Formula, Space group, Method, Mean atomic volume [Å³/atom]
As₃Cd₂PPbSn, "P1, No. 1", HSEsol+SOC, 27.4